Formula  Space group  Method  Formation energy [eV per atom]  expt.
Ir₂NiO₂₄Sr₇Ti₆  P1, triclinic  HSE  -2.75  -
IPr₄Te₃  I4/mmm, tetragonal  r²SCAN  -1.49  -
MgTe  F4̄3m, cubic  vdW-DF3-opt2  -0.87  MgTe (wurtzite (B4), P63mc): formation enthalpy = -208 kJ/mol, or -1.08 eV/atom (298 K)
AlB₄Sc  P6/mmm, hexagonal  r2SCAN+rVV10  -0.49  -